Computed values

[DFT (r2SCAN)] molybdenum iron germanide MoFe14Ge (Cmmm, orthorhombic): electrons per atom (filled shells, Mo 4d) = 5.4, band centre from the Fermi level (filled shells, Mo 4d) = -3.24 eV, electrons per atom (filled shells, Fe 3d) = 6.8, band centre from the Fermi level (filled shells, Fe 3d) = -2.48 eV, electrons per atom (filled shells, Ge 4s) = 1.4, band centre from the Fermi level (filled shells, Ge 4s) = -10.14 eV
[DFT (r2SCAN)] W-Mo-Cr compound W2Mo5Cr (P2/m, monoclinic): nearest neighbours (W–Mo) = 2.68 Å, nearest neighbours (Mo–Mo) = 2.69 Å, nearest neighbours (Mo–Cr) = 2.70 Å, nearest neighbours (W–Cr) = 2.70 Å
[r²SCAN+U] Ag2PdCr2O6 (C2/m): formation energy = -1.32 eV/atom
[DFT (r2SCAN)] Hf3TiZn2 (P4mm): elastic constant (C11) = 194 GPa, elastic constant (C12) = 60.3 GPa, elastic constant (C13) = 99.2 GPa, elastic constant (C33) = 158 GPa, elastic constant (C44) = 112 GPa, elastic constant (C66) = 43.3 GPa
[DFT (r2SCAN)] Dy-Ni-Ga compound Dy3Ni6Ga2 (Im-3m, cubic): colour CIELAB (L*) = 85, colour CIELAB (a*) = -3, colour CIELAB (b*) = 13, colour CIELAB (C*) = 13
[DFT (r2SCAN)] Zn-In-Ga compound ZnIn2Ga3 (Cm, monoclinic): electrons per atom (filled shells, Ga 4s) = 1.2, band centre from the Fermi level (filled shells, Ga 4s) = -5.77 eV, electrons per atom (filled shells, Ga 4p) = 2.1, band centre from the Fermi level (filled shells, Ga 4p) = -3.76 eV
[r²SCAN+rVV10] Y3SeBr7 (P3m1): field gradient Vzz (Y) = 1.67 ×10²¹ V/m², field gradient's asymmetry (Y) = 0.47, field gradient Vzz (Se) = 1.11 ×10²¹ V/m², field gradient's asymmetry (Se) = 0.00
[r²SCAN+rVV10] C16H12N2O8Zn (Fdd2, orthorhombic): bulk modulus = 24 GPa
[r²SCAN+rVV10] cesium rubidium gadolinium sulfide CsRbGd2S4 (P-6m2, hexagonal): net magnetic moment = 0.00 μB/atom
[r²SCAN shifted to the HSE06 gap] BaBi6O4(AsO4)4 (P-1, triclinic): onset of direct absorption at 1 per μm = 4.79 eV, calculated onset above band gap = 0.10 eV, onset of direct absorption at 10 per μm = 4.99 eV, direct absorption at 589 nm = 0.00 per μm, efficiency of an ideal solar cell 0.5 μm thick by direct absorption = 0.0 %
[DFT (r2SCAN)] KHg2F7 (Cmmm): plasma frequency = 2.67 eV, rms Fermi velocity = 4.13 ×10⁵ m/s, resistivity times mean free path = 30.1 ×10⁻¹⁶ Ω m², lowest plasma frequency = 0.99 eV, highest plasma frequency = 3.99 eV, resistivity times mean free path along best axis = 15.2 ×10⁻¹⁶ Ω m²
[DFT (r2SCAN)] lithium tantalum oxide LiTa3O8 (C2/c, monoclinic): cohesive energy with spin-orbit coupling = 6.94 eV/atom
[DFT (r2SCAN)] Y-Cu-Sn compound Y5Cu2Sn (I4/mcm, tetragonal): largest spin moment within a sphere = 0.16 μB
[hybrid DFT (HSE06)] scandium iron cobalt antimonide ScFeCo2Sb2 (Pmn21, orthorhombic): calculated band gap = 0.00 eV
[hybrid DFT (HSE06)] Sb4Te3 (R-3m, rhombohedral): calculated band gap with spin-orbit coupling = 0.00 eV
[DFT (r2SCAN)] Sr-Cu-In compound SrCu2In3 (Cmcm, orthorhombic): mean Bader charge (Sr) = 1.35 e, mean Bader charge (Cu) = -0.30 e, mean Bader charge (In) = -0.25 e